{"compound": "Pd4Cu3Ag2", "space_group": "C2/m", "method": "DFT (r2SCAN)", "imaginary part of the interband dielectric function at 0.5 eV": 21, "imaginary part of the interband dielectric function at 0.75 eV": 26, "imaginary part of the interband dielectric function at 1 eV": 34, "imaginary part of the interband dielectric function at 1.25 eV": 31, "imaginary part of the interband dielectric function at 1.5 eV": 22, "imaginary part of the interband dielectric function at 2 eV": 16}
{"compound": "Fe4CoIr5", "space_group": "Pmmm", "method": "DFT (r2SCAN)", "cell volume per atom [A^3/atom]": 13}
{"compound": "Au₂NpBr₆", "space_group": "#15", "method": "r²SCAN+rVV10", "Np local moment [μ_B]": 2.95}
{"compound": "Ac3Pt4Si2", "space_group": "C2/m", "method": "DFT (r2SCAN)", "average QTAIM charge of Ac [e]": 1.80, "average QTAIM charge of Pt [e]": -1.52, "average QTAIM charge of Si [e]": 0.33}
{"compound": "CsAgCu2I4", "space_group": "I222", "method": "r²SCAN+rVV10", "average Bader volume per Cs atom [Å3]": 37.8, "average Bader volume per Ag atom [Å3]": 24.4, "average Bader volume per Cu atom [Å3]": 19.6, "average Bader volume per I atom [Å3]": 46.3}
{"compound": "K₃AgPb₂O₆", "space_group": "#12", "method": "r²SCAN shifted to the HSE06 gap", "calculated absorption onset relative to the band gap [eV]": 0.49, "energy at which direct absorption first reaches 10 per micrometre [eV]": 3.45, "absorption coefficient at 589 nm from direct transitions [per μm]": 1.4, "theoretical maximum power conversion efficiency of a 0.5 μm thick solar cell from direct absorption [%]": 18.1}
{"compound": "Hf₅ZrZn₆", "space_group": "#71", "method": "DFT (r2SCAN)", "formation energy from the elements [eV per atom]": -0.2}
{"compound": "Ca₂NH", "space_group": "#227", "method": "DFT (r2SCAN)", "average QTAIM charge of Ca [e]": 1.41, "average QTAIM charge of N [e]": -2.01, "average QTAIM charge of H [e]": -0.81}
{"compound": "NbGe2", "space_group": "P6422", "method": "DFT (r2SCAN)", "stiffness matrix element C11 [GPa]": 288, "stiffness matrix element C12 [GPa]": 70.1, "stiffness matrix element C13 [GPa]": 73.9, "stiffness matrix element C33 [GPa]": 396, "stiffness matrix element C44 [GPa]": 112}
{"compound": "BaNpO₃", "space_group": "#62", "method": "r²SCAN+U", "O 2p orbital occupancy per atom": 4.9, "band center ε_2p − E_VBM of occupied O states [eV]": -2.98}
{"compound": "Pr₃Ni₆Ga₂", "space_group": "#229", "method": "DFT (r2SCAN)", "formation energy from the elements [eV per atom]": -0.4}
{"compound": "C₁₁H₈Cl₃HgN₃O", "space_group": "#2", "method": "r²SCAN+rVV10", "minimum Hg–Cl interatomic distance [Å]": 2.42}
{"compound": "ScCoBN", "space_group": "#129", "method": "DFT (r2SCAN)", "Sc 3d orbital occupancy per atom": 1.5, "barycentre of the filled part of the Sc 3d band referenced to the Fermi energy [eV]": -3.94, "Co 3d orbital occupancy per atom": 7.9, "barycentre of the filled part of the Co 3d band referenced to the Fermi energy [eV]": -2.14, "B 2p orbital occupancy per atom": 2.4, "barycentre of the filled part of the B 2p band referenced to the Fermi energy [eV]": -4.68}
{"compound": "RbCrP₂S₇", "space_group": "#5", "method": "DFT (r2SCAN)", "Neel temperature [K]": 12, "MFA critical temperature Tc [K]": 22, "paramagnetic Curie–Weiss temperature [K]": -27, "magnon band width [meV]": 4.5, "highest magnon speed [km s⁻¹]": 3.1, "minimum spin-wave velocity [km s⁻¹]": 0.84}
{"compound": "Cs₂MoI₅Br", "space_group": "#107", "method": "r²SCAN+U+rVV10", "net spin moment [μ_B/atom]": 0.0}
{"compound": "TlAc(SeO₃)₂", "space_group": "#148", "method": "DFT (r2SCAN)", "CBM effective mass [m_e]": 1.10}
{"compound": "RbCrTe2", "space_group": "R3m", "method": "r²SCAN+rVV10 shifted to the HSE06 gap", "calculated absorption onset relative to the band gap [eV]": 0.71, "energy at which direct absorption first reaches 10 per micrometre [eV]": 1.70, "absorption coefficient at 589 nm from direct transitions [per μm]": 31, "theoretical maximum power conversion efficiency of a 0.5 μm thick solar cell from direct absorption [%]": 13.0}
{"compound": "SnTaS₄", "space_group": "#12", "system": "recoil-free γ-ray resonance absorption by tin-119", "method": "r²SCAN+rVV10", "Sn Mössbauer isomer shift with respect to CaSnO₃ or SnO₂ [mm/s]": 1.96, "quadrupole splitting (QS) at the Sn site [mm/s]": -0.40, "EFG tensor eigenvalue Vzz for Sn [×10²¹ V/m²]": 4.84, "η of the EFG at Sn": 0.23}
{"compound": "Hf₃PdCu₂Al₃", "space_group": "#189", "method": "DFT (r2SCAN)", "plasma energy [eV]": 2.90, "rms Fermi velocity ⟨v_F²⟩^(1/2) [×10⁵ m/s]": 3.82, "figure of merit ρ0λ [×10⁻¹⁶ Ω m²]": 23.5, "minimum unscreened plasma frequency [eV]": 2.03, "highest plasma frequency ωp in any direction [eV]": 4.12, "best-axis ρλ [×10⁻¹⁶ Ω m²]": 12.6}
{"compound": "CsPH₂Cl₈", "space_group": "#2", "method": "r²SCAN+rVV10", "effective mass mn* for electrons 16° away from the c axis [m_e]": 1.8, "effective electron mass at 12° to the [1−10] direction [m_e]": 2.7, "effective electron mass at 16° to the [110] direction [m_e]": 7.2}
{"compound": "Ba3Au4Bi4", "space_group": "Immm", "method": "r²SCAN+rVV10", "L* value": 76, "CIELAB a*": 1, "b* value": 3, "chroma (C*ab)": 3}
{"compound": "Ba₂CaRe₂N₆", "space_group": "#12", "method": "DFT (r2SCAN)", "effective hole mass parallel to b [m_e]": 0.93, "hole effective mass at 8° from the a axis [m_e]": 8.9, "effective hole mass along a direction tilted 8° from the normal to the a–b plane [m_e]": 34}
{"compound": "Sr₂Ag₃InAl₄", "space_group": "#115", "method": "DFT (r2SCAN)", "unscreened Drude ħω_p [eV]": 5.05, "minimum unscreened plasma energy over polarizations [eV]": 4.07, "lowest plasmon energy [eV]": 11.81, "LSPR quality factor −ε′/ε″ (λ = 633 nm)": 0.44, "solar absorptance of an opaque sample [%]": 34, "visible light transmittance of a 10 nm film [%]": 31}
{"compound": "URuB₄", "space_group": "#65", "method": "DFT (r2SCAN)", "B 2p orbital occupancy per atom": 2.3, "barycentre of the filled part of the B 2p band referenced to the Fermi energy [eV]": -4.82}
{"compound": "Y₂MgPdO₆", "space_group": "#148", "method": "r²SCAN shifted to the HSE06 gap", "energy at which direct absorption first reaches 1 per micrometre [eV]": 3.89, "calculated absorption onset relative to the band gap [eV]": 0.19, "energy at which direct absorption first reaches 10 per micrometre [eV]": 4.22, "absorption coefficient at 589 nm from direct transitions [per μm]": 0.00, "theoretical maximum power conversion efficiency of a 0.5 μm thick solar cell from direct absorption [%]": 0.2}
{"compound": "RhPd8Pt2", "space_group": "C2/m", "method": "DFT (r2SCAN)", "Fermi-level DOS including spin-orbit effects [per eV per atom]": 1.19}
{"compound": "HfPdAgAl", "space_group": "#216", "method": "DFT (r2SCAN)", "formation energy from the elements [eV per atom]": -0.5}
{"compound": "C₁₁H₁₇ClPd", "space_group": "#2", "method": "r²SCAN+rVV10", "effective hole mass along a direction tilted 15° from the normal to the a–b plane [m_e]": 34}
{"compound": "GdNb₂O₆", "space_group": "#2", "method": "DFT (r2SCAN)", "average QTAIM charge of Gd [e]": 2.24, "average QTAIM charge of Nb [e]": 2.65, "average QTAIM charge of O [e]": -1.26}
{"compound": "BaYAuTe3", "space_group": "P21/m", "method": "r²SCAN+rVV10", "Ba 5p orbital occupancy per atom": 6.0, "band center ε_5p − E_VBM of occupied Ba states [eV]": -13.71, "Y 4d orbital occupancy per atom": 1.9, "Au 5d orbital occupancy per atom": 9.8, "band center ε_5d − E_VBM of occupied Au states [eV]": -4.11, "Te 5s orbital occupancy per atom": 1.8}
{"compound": "Cs3TbDy2Se6", "space_group": "C2/m", "method": "hybrid DFT (HSE06)", "remark": "4f levels left out", "calculated energy gap [eV]": 2.6}
{"compound": "Sr3Pb3SnS8", "space_group": "R-3m", "method": "r²SCAN+rVV10 shifted to the HSE06 gap", "refractive index in the long-wavelength limit": 2.50, "electronic part of the relative permittivity (εel)": 6.24, "refractive index at 589 nm": 2.69, "birefringence in the long-wavelength limit": 0.076, "Δn(589 nm)": 0.095, "energy at which direct absorption first reaches 1 per micrometre [eV]": 2.61}